First-principles data

Q: What does transition-state theory on r2SCAN+rVV10 give for MoCl5 adsorbed on a full inhibitor layer of acetylacetone (enol) (bound by Hacac + NH2* → C5H7O2* + NH3; 3.4 per nm²), less one molecule per cell, on a-Si<sub>3</sub>N<sub>4</sub> with 4.3 NH<sub>2</sub>/nm² and 4.3 NH/nm² (cell footprint 1.16 nm², gas pressure set to 10 Pa) (remark: not checked against measurements; one patch of a glass that a learned potential made; the slab has a lower form; with estimated vibrations)?
A: The log10 of the equilibrium fractional coverage by the intact molecule at 400 °C, ignoring reactions is -4.0.

Q: What does ωB97M-V/SMD//B3LYP-D4 give for the aqueous cleavage of the Ge-Si bond of GeH-Si at a corner of a ten-atom cage cut from silicon and capped with H, as on a (111) face, with Si elsewhere (a cluster model of SiGe) by OH⁻ (3 further explicit waters, etchant at 1 mol/L, direct path with no adduct) (remark: this method missed its lab check; no saddle was found, so a constrained structure stands in for it)?
A: The electronic energy of the first transition state relative to the separated reactants (Ge-O forms, Ge-Si breaks and H transfer) is 50.3 kJ/mol.

Task: estimate the rev-vdW-DF2 result for a 5-layer stack of WS2 in AbA CaC AbA BaB AcA stacking (site letters run upward through the stack, cations lowercase and anions uppercase) (remark: not checked against measurements).
Answer: atom-averaged electrostatic potential of layer 2 minus that of layer 1 (counting from the bottom) 68.5 mV, atom-averaged electrostatic potential of layer 3 minus that of layer 2 (counting from the bottom) -60.8 mV, atom-averaged electrostatic potential of layer 4 minus that of layer 3 (counting from the bottom) -0.7 mV and atom-averaged electrostatic potential of layer 5 minus that of layer 4 (counting from the bottom) -68.3 mV

Q: What does rev-vdW-DF2 give for Al(CH<sub>3</sub>CH(CH<sub>2</sub>)CH<sub>3</sub>)3* + RhF<sub>6</sub>* → Al(CH<sub>3</sub>CH(CH<sub>2</sub>)CH<sub>3</sub>)3F* + RhF<sub>5</sub>* on the Al/Rh-terminated RhAl(110) surface (remark: this method missed its lab check; no saddle, as the path falls straight to the products; further bonds break past the saddle; the top lies below the separated reactants or products)?
A: The E<sub>a</sub> along the proposed path (from separately adsorbed reactants) is -2.06 eV.